Computed values

1. Si (space group Fd-3m), interstitial N at the perfect 60° dislocation, Burgers vector 1/2⟨110⟩, line along ⟨110⟩, glide plane (111), core structure: glide set, with a 5/7 ring and its core atoms paired along the line, one defect per 15.4 Å of line: HSE06 on r2SCAN geometries (remark: the same calculation in r2SCAN missed its lab check) segregation energy to the dislocation for charge state 0, sign chosen so that positive means attraction 1.90 eV, segregation energy to the dislocation for charge state +1, sign chosen so that positive means attraction 1.78 eV, segregation energy to the dislocation for charge state -1, sign chosen so that positive means attraction 1.91 eV
2. W (space group Im-3m), Y_W at the 1/2⟨111⟩ edge dislocation, Burgers vector 1/2⟨111⟩, line along ⟨112⟩, glide plane (110), one defect per 7.7 Å of line: RPBE on PBEsol geometries (remark: the same calculation in r2SCAN missed its lab check) dislocation binding energy E_b (E_b > 0 means attraction) 2.21 eV
3. Rh (space group Fm-3m), Al_Rh at the 1/2⟨110⟩ edge dislocation, Burgers vector 1/2⟨110⟩, line along ⟨112⟩, glide plane (111), one defect per 9.3 Å of line: r2SCAN on PBEsol geometries (remark: this method missed its lab check in other metals) dislocation binding energy E_b (E_b > 0 means attraction) 0.27 eV
4. SiC (space group P63mc), substitutional B on the C site at the Si core of the basal 30° Shockley partial dislocation, 4H polytype, Burgers vector 1/3⟨1-100⟩, line along ⟨11-20⟩, glide plane (0001), core structure: glide set, with its core atoms paired along the line, one defect per 12.3 Å of line: HSE06 on r2SCAN geometries (remark: the same calculation in r2SCAN missed its lab check in Si) E_b to the dislocation (E_b > 0 attractive), E_F − E_VBM = 0.72 eV 1.74 eV, E_b to the dislocation (E_b > 0 attractive), E_F − E_VBM = 2.96 eV 0.54 eV
5. Ir (space group Fm-3m), W_Ir at the 60° 1/2⟨110⟩ dislocation, Burgers vector 1/2⟨110⟩, line along ⟨110⟩, glide plane (111), one defect per 8.1 Å of line: r2SCAN on PBEsol geometries (remark: this method missed its lab check in other metals) dislocation binding energy E_b (E_b > 0 means attraction) 0.34 eV
6. Mo (space group Im-3m), Mg_Mo at the 1/2⟨111⟩ edge dislocation, Burgers vector 1/2⟨111⟩, line along ⟨112⟩, glide plane (110), one defect per 7.7 Å of line: RPBE on PBEsol geometries (remark: the same calculation in r2SCAN missed its lab check in other metals) dislocation binding energy E_b (E_b > 0 means attraction) 0.68 eV
7. GaAs (space group F-43m), Cu_Ga at the As core of the 30° Shockley partial dislocation, Burgers vector 1/6⟨112⟩, line along ⟨110⟩, glide plane (111), core structure: glide set, with its core atoms paired along the line, one defect per 16.0 Å of line: HSE06 on r2SCAN geometries (remark: the same calculation in r2SCAN missed its lab check in Si; includes the potential of a charged line, which depends on the cell) E_b to the dislocation (E_b > 0 attractive), E_F − E_VBM = 0.12 eV 0.95 eV, E_b to the dislocation (E_b > 0 attractive), E_F − E_VBM = 0.93 eV 0.69 eV
8. GaN (space group P63mc), interstitial Mg at the threading screw (c-type) dislocation, Burgers vector [0001], line along [0001], lowest core structure found, one defect per 10.4 Å of line: r²SCAN (remark: this method missed its lab check in Si; the core shifts or is rebuilt, so it depends on the defects' spacing) segregation energy from the bulk (charge state +2) to the dislocation core (charge state 0), Fermi level at mid-gap, sign chosen so that positive means attraction 2.53 eV, segregation energy to the dislocation for charge state +2, sign chosen so that positive means attraction 2.14 eV
9. Ge (space group Fd-3m), Ge on an interstitial site at the Shockley partial with a 30° angle between Burgers vector and dislocation line, Burgers vector 1/6⟨112⟩, line along ⟨110⟩, glide plane (111), core structure: glide set, with its core atoms paired along the line, one defect per 16.1 Å of line: dielectric-dependent r2SCAN hybrid on r2SCAN geometries (remark: the same calculation in r2SCAN missed its lab check in Si; an electronic state is unsure) segregation energy to the dislocation for charge state 0, sign chosen so that positive means attraction 1.70 eV